DFT results

tetragonal BaNaTeF (P4/nmm) was studied in r2SCAN+rVV10, where its magnetic moment equals 0.00 μB per atom.
Within r²SCAN, monoclinic Tb2BC (C2/m) (remark: 4f moments left out) is found to have a magnetic moment of 0.00 μB per atom.
spinel Ga2CoO4 was studied in r2SCAN+U, where its magnetic moment equals 0.00 μB per atom.
Within r²SCAN, orthorhombic BaBF5 (Pmn2_1) is found to have a magnetic moment of 0.00 μB per atom.
hexagonal YBaSi4N7 (P6_3mc) was studied in r2SCAN+rVV10, where its magnetic moment equals 0.00 μB per atom.
tetragonal Sn4IrLi (I4/mcm) was studied in r²SCAN, where its magnetic moment equals 0.00 μB per atom.
rhombohedral AuYS2 (R-3m) was studied in HSE06, where its magnetic moment equals 0.00 μB per atom.
Within r2SCAN+D4, pilsenite (Bi4Te3) is found to have a magnetic moment of 0.00 μB per atom.
tetragonal AgMn2Ti3 (P4/mmm) was studied in revTPSS, where its magnetic moment equals 0.00 μB per atom.
Y4NiMn3O12 (P-1) was studied in r²SCAN, where its magnetic moment equals 0.65 μB per atom.
Within HSE06, orthorhombic Zr3N4 is found to have a magnetic moment of 0.00 μB per atom.
Within r²SCAN, orthorhombic Ni2Ca3Ge3 (Cmcm) is found to have a magnetic moment of 0.00 μB per atom.
Within r2SCAN+rVV10, Ba4MgSi2N6 (Fddd) is found to have a magnetic moment of 0.00 μB per atom.
hexagonal Ta5N6 (P6_3/mcm) was studied in r²SCAN, where its magnetic moment equals 0.00 μB per atom.
Bi2S6O21 (P-1) was studied in r²SCAN, where its magnetic moment equals 0.00 μB per atom.
Zr6Co23 (Fm-3m) was studied in r²SCAN, where its magnetic moment equals 1.15 μB per atom.
hexagonal MnSb was studied in r²SCAN, where its magnetic moment equals 1.86 μB per atom. Measurements on it find a saturation moment per atom of 1.76 μB (NiAs type).
D03 W3Ta was studied in r²SCAN, where its magnetic moment equals 0.00 μB per atom.
Within r²SCAN, monoclinic V25O32 (C2) is found to have a magnetic moment of 0.00 μB per atom.
Within r2SCAN+rVV10, tetragonal Ag2BaSiTe4 (I-42m) is found to have a magnetic moment of 0.00 μB per atom.
Within r2SCAN+rVV10, tetragonal MgAg2SiS4 (I-42m) is found to have a magnetic moment of 0.00 μB per atom.
Within r²SCAN, tetragonal Ni3Sc2P4 (P-4m2) is found to have a magnetic moment of 0.00 μB per atom.
Within r2SCAN+rVV10, monoclinic LiBH3 (P2_1/c) is found to have a magnetic moment of 0.00 μB per atom.
Within rev-vdW-DF2, trigonal AsTe2 (P-3m1) is found to have a magnetic moment of 0.00 μB per atom.